DFT results

We ran HSE06 on Cu2NiO3 (001) (No. 59) (outermost layer Ni, subsurface O and 2 Cu, from the bulk band edges) and found that its E_vac − E_CBM is 1.62 eV. When Ca2FeN2 (001) (No. 12) (outermost layer Fe, subsurface N, from the bulk band edges) is calculated with r2SCAN, the E_vac − E_CBM is 2.43 eV. We ran HSE06 on CuHg2AlS4 (110) (No. 82) (outermost layer a half layer of CuHg, subsurface S, from the bulk band edges) and found that its E_vac − E_CBM is 5.51 eV. When chalcopyrite BeSiAs2 (101) (outermost layer a half layer of As, subsurface Be, from the bulk band edges) is calculated with r2SCAN, the E_vac − E_CBM is 3.58 eV.